a (10-10)-oriented MoVC2 surface (space group P-3m1) (film 7.4 angstroms in thickness) was studied in DFT (PBEsol), where its electronic DOS in a window of about ±0.2 eV centered on the Fermi energy equals 0.669 states/eV per atom.

A neutral Ni vacancy (next to 12 Ni) in CoNi7 (space group Fm-3m) (32-atom cell) was studied in DFT (r2SCAN), where its electronic DOS in a window of about ±0.4 eV centered on the Fermi energy equals 1.084 states/eV per atom, its spin polarisation in the vicinity of the Fermi level equals -74.43 %, its M_tot per cell equals 27.08 μB and its maximum spin magnetic moment on a single atom equals 1.958 μB.

The neutral As vacancy (site 3 of 3) in In5Ga2P4As3 (space group Cm) (calculated in a cell of 42 atoms) was studied in DFT (r2SCAN), where its average displacement of first-nearest-neighbor atoms away from the defect site equals -0.264 Å and its largest host-atom relaxation distance equals 0.468 Å.

Ga4NPAs2 (space group I-42m) was studied in r2SCAN0, where its mean atomic volume equals 18.4 Å³ per atom.

Within DFT (r2SCAN), VMnAl2 (space group F-43m) is found to have a unit cell dimension a of 5.877 Å, a ρ_calc of 5.229 g/cc, a mean nearest-neighbour distance of 2.545 Å and a minimum distance between any two atoms of 2.545 Å.

Within DFT (PBEsol), the (100) surface of Ag2GeS2Se (space group Cmc21) (11.8 Å film) is found to have a valence band maximum below the vacuum level of 5.47 eV.

Ca3Pd2Ag (space group P4/mmm) was studied in DFT (r2SCAN), where its electronic DOS in a window of about ±0.4 eV centered on the Fermi energy equals 0.379 states/eV per atom.

As substituting for Te in Sc2GeTe (space group R-3m) (1 in 7) was studied in hybrid DFT (HSE06), where its ΔE_sub equals 0.49 eV.